Crystal	Symmetry	System	Method	Remark	Result
Ni2Pt2Al5Si3	Fmm2	-	MACE-MPA-0 (machine-learned potential)	-	mean atomic volume 15.6 Å³/atom
B3N2P	C222	-	PBEsol	-	theoretical widest band gap in the vicinity of the Fermi level 1.175 eV; theoretical electronic gap between occupied and empty levels 1.175 eV
LiCu3ZrSe4	P-43m	-	r2SCAN	doubtful	hole conductivity effective mass (directional harmonic mean) 0.682 mₑ
IrPtGe2	P2_1/m	(0 0 1) facet, 12.4 Å thick film	r2SCAN+SOC	-	D(E) averaged from about 0.2 eV below to about 0.2 eV above E_F 0.359 states/eV per atom
CoSn2	I4/mcm	(1 0 1) facet, 4.1 Å thick film	r2SCAN+rVV10	-	total magnetic moment per atom 0.44 μB per atom
ordered AlAs0.5Sb0.5	Amm2	(0 1 0) facet, 8.1 Å thick film	PBEsol	-	vacuum work function 4.57 eV
KAuCl4	P21/c	(001) surface, 18.1 Å film	PBEsol	-	electron affinity (EA) 4.97 eV
GaAl3As3Sb	P3m1	(11-20) facet, 8.2 Å thick film	LDA	doubtful: it includes the strain energy of another functional's geometry	surface energy per unit area 0.71 J/m^2
rock-salt GaTe	Fm-3m	Zn substituting for Ga, 1 in 27	PBEsol	doubtful	D(E) averaged from about 0.4 eV below to about 0.4 eV above E_F 0.423 states/eV per atom
ordered In0.6Al0.4As	C2/m	point defect v_As× (site 2 of 3), 30 atoms per supercell	PBEsol	-	D(E) averaged from about 0.4 eV below to about 0.4 eV above E_F 0.356 states/eV per atom
Ta5Ru6Ni	Immm	(001) surface, 6.4 Å film	HSE06	-	vacuum work function 4.85 eV
CsRbNbI6	F-43m	-	WC	-	D(E) averaged from about 0.4 eV below to about 0.4 eV above E_F 0.725 states/eV per atom